{"compound": "rhombohedral In2Mg3S6", "space_group": "R3, rhombohedral", "method": "r2SCAN+rVV10 and r2SCAN", "electron Frohlich coupling": 1.07, "electron polaron binding [meV]": 37, "electron polaron mass [m_e]": 0.34, "hole Frohlich coupling": 2.65, "hole polaron binding [meV]": 100, "mean longitudinal polar phonon [meV]": 35}